Simulation summary

crystal & space group & system & method & remark & result \\
\hline
(001) monoclinic Ru2Si surface & C2/m & 16.2 Å film & HSE12s & - & electronic density of states near the Fermi level (within about 0.2 eV) 0.425 states/eV per atom \\
tetragonal TiZrN2 & P4mm & - & r2SCAN+SOC & - & electronic density of states near the Fermi level (within about 0.4 eV) 0.393 states/eV per atom \\
Y3RhSi3 & P-1 & - & r2SCAN+SOC & - & electronic density of states near the Fermi level (within about 0.4 eV) 0.548 states/eV per atom \\
Mn2CoGe & F-43m & - & GGA-PBEsol & doubtful: a reported test of magnetic order or of stability may not show what is said of it & maximum spin magnetic moment on a single atom 2.650 Bohr magnetons \\
cubic GaFeMn6N2 & Fm-3m & P_N center, 1 in 8 & HSE & - & total magnetic moment per cell 99.18 Bohr magnetons; maximum spin magnetic moment on a single atom 3.593 Bohr magnetons \\
Th2NSbO & I-4m2 & (100) surface, 12.0 Å film & HSE & doubtful: it includes the strain energy of another functional's geometry & E_surf 1.5 J/m2 \\
cubic perovskite potassium copper trifluoride & - & - & r2SCAN+rVV10 & - & electronic density of states near the Fermi level (within about 0.4 eV) 0.338 states/eV per atom \\
MgCu2SiS2Se2 & Fmm2 & In substituting for Si, 1 in 4 & PET-OMAD-S (machine-learned potential) & - & substitution energy 0.5 eV \\